Formula  Space group  Functional  Result
ZrCo3B  Pm-3m  r²SCAN  interband imaginary permittivity ε″ at 0.5 eV 34; interband imaginary permittivity ε″ at 0.75 eV 43; interband imaginary permittivity ε″ at 1 eV 29; interband imaginary permittivity ε″ at 1.25 eV 28; interband imaginary permittivity ε″ at 1.5 eV 26; interband imaginary permittivity ε″ at 2 eV 21
ScMo2Fe9  R-3m  r²SCAN  bulk modulus 167 GPa
YCoRh2Ga4  R-3m  r²SCAN  bulk modulus 122 GPa
NaSr2  I4/mmm  r²SCAN  magnitude of CQ(Sr) 0.935 MHz; maximum strontium nuclear quadrupole resonance (NQR) frequency 0.156 MHz